quartz (silica) (space group P3_221, No. 154), arsenic incorporated on the silicon sublattice complexed with gallium incorporated on the silicon sublattice (As_Si–Ga_Si), charge 0, atom: As with 4 O at 1.65 to 1.70 Å, part of the defect by HSE06 ΔSCF on r2SCAN geometries (remark: such values missed their lab check) -> ΔEB(As 3d) relative to As_Si (q = +1) -1.37 eV